Calculated properties

| Crystal | Space group | Theory | Remark | Hole effective mass mh* harmonically averaged over directions [m₀] |
|---|---|---|---|---|
| triclinic C14H18Br2At2N2 | No. 2 | DFT (PBEsol) | doubtful | 3.613 |